{"compound": "N-site-doped GaN (P63mc, [Se]/([Se]+[N]) = 2.78%, N_Se = 1.2×10²¹ cm⁻³)", "system": "periodic array of neutral dopants, at the undoped r2SCAN lattice, no spin-orbit coupling", "method": "LAK on r²SCAN geometries", "remark": "the same calculation in HSE06 missed its lab check", "free-carrier optical mass for light polarised along c (rigid-band host, equal electron concentration) [m_e]": 0.427, "basal-plane (⊥ c) electron conductivity mass of the pristine host under equivalent rigid-band n-type doping [m_e]": 0.478}
{"compound": "N-substituted 4H-SiC (P63mc, dopant concentration 3.8×10²⁰ cm⁻³, 0.781% of C positions)", "system": "periodic array of neutral dopants, site beside 4 Si (hexagonal), at the undoped r2SCAN lattice, site symmetry 3m, no spin-orbit coupling", "method": "r²SCAN", "remark": "the same calculation in HSE06 missed its lab check; another form is close in energy, and other methods may prefer it", "free-carrier optical mass for light polarised along c (rigid-band host, equal electron concentration) [m_e]": 0.450, "basal-plane (⊥ c) electron conductivity mass of the pristine host under equivalent rigid-band n-type doping [m_e]": 0.389}
{"compound": "InGaZnO4 (R3m) doped with antimony to 7.7×10²⁰ atoms/cm³ (6.25% of the zinc sites)", "system": "crystal with Ga and Zn in separate layers, periodic array of neutral dopants, at the undoped r2SCAN lattice, site symmetry m, no spin-orbit coupling", "method": "r²SCAN", "remark": "the same calculation in HSE06 missed its lab check", "free-carrier optical mass for light polarised along c (rigid-band host, equal electron concentration) [m_e]": 0.395, "basal-plane (⊥ c) electron conductivity mass of the pristine host under equivalent rigid-band n-type doping [m_e]": 0.389}
{"compound": "SnO2 (P42/mnm) with F on 2.08% of the O sites (1.1×10²¹ cm⁻³)", "system": "periodic array of neutral dopants, at the undoped r2SCAN lattice, no spin-orbit coupling", "method": "TASK on r²SCAN geometries", "remark": "the same calculation in HSE06 missed its lab check", "free-carrier optical mass for light polarised along c (rigid-band host, equal electron concentration) [m_e]": 0.366, "basal-plane (⊥ c) electron conductivity mass of the pristine host under equivalent rigid-band n-type doping [m_e]": 0.442}
{"compound": "Ta-substituted InGaZnO4 (R3m, 25% of the Zn sublattice, 3.1×10²¹ cm⁻³)", "system": "crystal with Ga and Zn in separate layers, periodic array of neutral dopants, at the undoped r2SCAN lattice, site symmetry m, no spin-orbit coupling", "method": "r²SCAN", "remark": "the same calculation in HSE06 missed its lab check; another form is close in energy, and other methods may prefer it", "free-carrier optical mass for light polarised along c (rigid-band host, equal electron concentration) [m_e]": 1.07, "basal-plane (⊥ c) electron conductivity mass of the pristine host under equivalent rigid-band n-type doping [m_e]": 0.707}
{"compound": "InGaZnO4 (R3m) with Hf on 11.1% of the In sites (1.4×10²¹ cm⁻³)", "system": "crystal with Ga and Zn in separate layers, periodic array of neutral dopants, at the undoped r2SCAN lattice, site symmetry m, no spin-orbit coupling", "method": "r²SCAN", "remark": "the same calculation in HSE06 missed its lab check; another form is close in energy, and other methods may prefer it", "free-carrier optical mass for light polarised along c (rigid-band host, equal electron concentration) [m_e]": 0.519, "basal-plane (⊥ c) electron conductivity mass of the pristine host under equivalent rigid-band n-type doping [m_e]": 0.444}
{"compound": "Sn-substituted InGaZnO4 (R3m, 11.1% of the Ga sublattice, 1.4×10²¹ cm⁻³)", "system": "crystal with Ga and Zn in separate layers, periodic array of neutral dopants, at the undoped r2SCAN lattice, no spin-orbit coupling", "method": "LAK on r²SCAN geometries", "remark": "the same calculation in HSE06 missed its lab check", "free-carrier optical mass for light polarised along c (rigid-band host, equal electron concentration) [m_e]": 0.518, "basal-plane (⊥ c) electron conductivity mass of the pristine host under equivalent rigid-band n-type doping [m_e]": 0.444}
{"compound": "Zn-site-doped ZnO (P63mc, [Nb]/([Nb]+[Zn]) = 2.78%, N_Nb = 1.2×10²¹ cm⁻³)", "system": "periodic array of neutral dopants, at the undoped r2SCAN lattice, site symmetry m, no spin-orbit coupling", "method": "r²SCAN", "remark": "the same calculation in HSE06 missed its lab check; another form is close in energy, and other methods may prefer it; dopant states pin the Fermi level, so the carrier count is an estimate", "free-carrier optical mass for light polarised along c (rigid-band host, equal electron concentration) [m_e]": 0.490, "basal-plane (⊥ c) electron conductivity mass of the pristine host under equivalent rigid-band n-type doping [m_e]": 0.511}
{"compound": "InGaZnO4 (R3m) with Nb on 11.1% of the In sites (1.4×10²¹ cm⁻³)", "system": "crystal with Ga and Zn in separate layers, periodic array of neutral dopants, at the undoped r2SCAN lattice, site symmetry m, no spin-orbit coupling", "method": "TASK on r²SCAN geometries", "remark": "the same calculation in HSE06 missed its lab check; another form is close in energy, and other methods may prefer it; dopant states pin the Fermi level, so the carrier count is an estimate", "free-carrier optical mass for light polarised along c (rigid-band host, equal electron concentration) [m_e]": 0.423, "basal-plane (⊥ c) electron conductivity mass of the pristine host under equivalent rigid-band n-type doping [m_e]": 0.402}
{"compound": "2H-WS2 (P63/mmc) with P on 2.08% of the S sites (7.7×10²⁰ cm⁻³)", "system": "bulk layered crystal, periodic array of neutral dopants, at the undoped r2SCAN+rVV10 lattice, no spin-orbit coupling", "method": "LAK on r²SCAN+rVV10 geometries", "remark": "the same calculation in HSE06 missed its lab check", "m_opt,c of the pristine host under rigid-band hole doping to the same carrier concentration [m_e]": 0.933, "hole optical effective mass perpendicular to c from the rigid bands of the pristine host at equal carrier density [m_e]": 0.716}
{"compound": "F-doped SnO2 (P42/mnm, 3.12% of O sites substituted, 1.7×10²¹ cm⁻³)", "system": "periodic array of neutral dopants, at the undoped r2SCAN lattice, no spin-orbit coupling", "method": "LAK on r²SCAN geometries", "remark": "the same calculation in HSE06 missed its lab check", "free-carrier optical mass for light polarised along c (rigid-band host, equal electron concentration) [m_e]": 0.397, "basal-plane (⊥ c) electron conductivity mass of the pristine host under equivalent rigid-band n-type doping [m_e]": 0.489}
{"compound": "Zn-site-doped ZnO (P63mc, [Si]/([Si]+[Zn]) = 6.25%, N_Si = 2.6×10²¹ cm⁻³)", "system": "periodic array of neutral dopants, at the undoped r2SCAN lattice, no spin-orbit coupling", "method": "r²SCAN", "remark": "the same calculation in HSE06 missed its lab check", "free-carrier optical mass for light polarised along c (rigid-band host, equal electron concentration) [m_e]": 0.676, "basal-plane (⊥ c) electron conductivity mass of the pristine host under equivalent rigid-band n-type doping [m_e]": 0.722}
{"compound": "P-substituted 4H-SiC (P63mc, dopant concentration 7.6×10²⁰ cm⁻³, 1.56% of Si positions)", "system": "periodic array of neutral dopants, site beside 4 C (quasi-cubic), at the undoped r2SCAN lattice, site symmetry 3m, no spin-orbit coupling", "method": "LAK on r²SCAN geometries", "remark": "the same calculation in HSE06 missed its lab check; another form is close in energy, and other methods may prefer it", "free-carrier optical mass for light polarised along c (rigid-band host, equal electron concentration) [m_e]": 0.566, "basal-plane (⊥ c) electron conductivity mass of the pristine host under equivalent rigid-band n-type doping [m_e]": 0.388}
{"compound": "P-substituted 2H-MoS2 (P63/mmc, 2.08% of S replaced, N_P = 7.7×10²⁰ cm⁻³)", "system": "bulk layered crystal, periodic array of neutral dopants, at the undoped r2SCAN+rVV10 lattice, no spin-orbit coupling", "method": "HSE06 on r²SCAN+rVV10 geometries", "remark": "this method missed its lab check", "m_opt,c of the pristine host under rigid-band hole doping to the same carrier concentration [m_e]": 0.991, "hole optical effective mass perpendicular to c from the rigid bands of the pristine host at equal carrier density [m_e]": 0.732}
{"compound": "La-substituted InGaZnO4 (R3m, 25% of the Zn sublattice, 3.1×10²¹ cm⁻³)", "system": "crystal with Ga and Zn in separate layers, periodic array of neutral dopants, at the undoped r2SCAN lattice, no spin-orbit coupling", "method": "LAK on r²SCAN geometries", "remark": "the same calculation in HSE06 missed its lab check", "free-carrier optical mass for light polarised along c (rigid-band host, equal electron concentration) [m_e]": 0.960, "basal-plane (⊥ c) electron conductivity mass of the pristine host under equivalent rigid-band n-type doping [m_e]": 0.555}
{"compound": "4H-SiC (P63mc) with As on 2.78% of the Si sites (1.3×10²¹ cm⁻³)", "system": "periodic array of neutral dopants, site beside 4 C (quasi-cubic), at the undoped r2SCAN lattice, site symmetry 3m, no spin-orbit coupling", "method": "TASK on r²SCAN geometries", "remark": "the same calculation in HSE06 missed its lab check; another form is close in energy, and other methods may prefer it", "free-carrier optical mass for light polarised along c (rigid-band host, equal electron concentration) [m_e]": 0.631, "basal-plane (⊥ c) electron conductivity mass of the pristine host under equivalent rigid-band n-type doping [m_e]": 0.369}
{"compound": "InGaZnO4 (R3m) doped with aluminum to 7.7×10²⁰ atoms/cm³ (6.25% of the zinc sites)", "system": "crystal with Ga and Zn in separate layers, periodic array of neutral dopants, at the undoped r2SCAN lattice, no spin-orbit coupling", "method": "TASK on r²SCAN geometries", "remark": "the same calculation in HSE06 missed its lab check", "free-carrier optical mass for light polarised along c (rigid-band host, equal electron concentration) [m_e]": 0.414, "basal-plane (⊥ c) electron conductivity mass of the pristine host under equivalent rigid-band n-type doping [m_e]": 0.396}
{"compound": "P-substituted 4H-SiC (P63mc, dopant concentration 3.8×10²⁰ cm⁻³, 0.781% of Si positions)", "system": "periodic array of neutral dopants, site beside 4 C (quasi-cubic), at the undoped r2SCAN lattice, site symmetry 3m, no spin-orbit coupling", "method": "TASK on r²SCAN geometries", "remark": "the same calculation in HSE06 missed its lab check; another form is close in energy, and other methods may prefer it", "free-carrier optical mass for light polarised along c (rigid-band host, equal electron concentration) [m_e]": 0.404, "basal-plane (⊥ c) electron conductivity mass of the pristine host under equivalent rigid-band n-type doping [m_e]": 0.384}
{"compound": "2H-MoSe2 (P63/mmc) with Re on 12.5% of the Mo sites (2.0×10²¹ cm⁻³)", "system": "bulk layered crystal, periodic array of neutral dopants, at the undoped r2SCAN+rVV10 lattice, no spin-orbit coupling", "method": "r²SCAN on r²SCAN+rVV10 geometries", "remark": "the same calculation in HSE06 missed its lab check", "free-carrier optical mass for light polarised along c (rigid-band host, equal electron concentration) [m_e]": 0.777, "basal-plane (⊥ c) electron conductivity mass of the pristine host under equivalent rigid-band n-type doping [m_e]": 0.782}
{"compound": "GaN (space group P6_3mc) doped with 9.2×10²⁰ cm⁻³ of Be replacing 2.08% of the Ga atoms", "system": "periodic array of neutral dopants, at the undoped r2SCAN lattice, no spin-orbit coupling", "method": "TASK on r²SCAN geometries", "remark": "the same calculation in HSE06 missed its lab check", "m_opt,c of the pristine host under rigid-band hole doping to the same carrier concentration [m_e]": 1.43, "hole optical effective mass perpendicular to c from the rigid bands of the pristine host at equal carrier density [m_e]": 1.40}
{"compound": "GaN (space group P6_3mc) doped with 6.1×10²⁰ cm⁻³ of Se replacing 1.39% of the N atoms", "system": "periodic array of neutral dopants, at the undoped r2SCAN lattice, no spin-orbit coupling", "method": "TASK on r²SCAN geometries", "remark": "the same calculation in HSE06 missed its lab check", "free-carrier optical mass for light polarised along c (rigid-band host, equal electron concentration) [m_e]": 0.333, "basal-plane (⊥ c) electron conductivity mass of the pristine host under equivalent rigid-band n-type doping [m_e]": 0.379}
{"compound": "P-substituted 2H-WSe2 (P63/mmc, 1.56% of Se replaced, N_P = 5.0×10²⁰ cm⁻³)", "system": "bulk layered crystal, periodic array of neutral dopants, at the undoped r2SCAN+rVV10 lattice, no spin-orbit coupling", "method": "LAK on r²SCAN+rVV10 geometries", "remark": "the same calculation in HSE06 missed its lab check", "m_opt,c of the pristine host under rigid-band hole doping to the same carrier concentration [m_e]": 1.08, "hole optical effective mass perpendicular to c from the rigid bands of the pristine host at equal carrier density [m_e]": 0.754}
{"compound": "2H-WS2 (P63/mmc) doped on the S site to P/(P + S) = 6.25% (2.3×10²¹ cm⁻³)", "system": "bulk layered crystal, periodic array of neutral dopants, at the undoped r2SCAN+rVV10 lattice, no spin-orbit coupling", "method": "HSE06 on r²SCAN+rVV10 geometries", "remark": "this method missed its lab check", "m_opt,c of the pristine host under rigid-band hole doping to the same carrier concentration [m_e]": 1.11, "hole optical effective mass perpendicular to c from the rigid bands of the pristine host at equal carrier density [m_e]": 0.677}
{"compound": "P42/mnm SnO2 containing 8.6×10²⁰ Ta atoms/cm³ in place of 3.12% of the Sn atoms", "system": "periodic array of neutral dopants, at the undoped r2SCAN lattice, no spin-orbit coupling", "method": "TASK on r²SCAN geometries", "remark": "the same calculation in HSE06 missed its lab check", "free-carrier optical mass for light polarised along c (rigid-band host, equal electron concentration) [m_e]": 0.343, "basal-plane (⊥ c) electron conductivity mass of the pristine host under equivalent rigid-band n-type doping [m_e]": 0.415}